Calculated properties

| formula | system | method | bond-breaking H···S distance [Å] | Mayer bond index of the breaking H···S bond | bond-breaking Si···C distance [Å] | Mayer bond index of the breaking Si···C bond | distance between the H and C atoms of the bond being made [Å] | MBO(H···C) for the bond being formed |
|---|---|---|---|---|---|---|---|---|
| first-order saddle point on the gas-phase potential energy surface for CH3CH2SH + cyclo[CH2SiH2CH2SiH2] → CH3CH2SSiH2CH2SiH2CH3 | singlet path; second reactant: a molecular model of a carbosilane ring of two Si; surface modeled: a low-k organosilicate | ωB97X-D3(BJ) | 1.77 | 0.36 | 2.15 | 0.56 | 1.30 | 0.45 |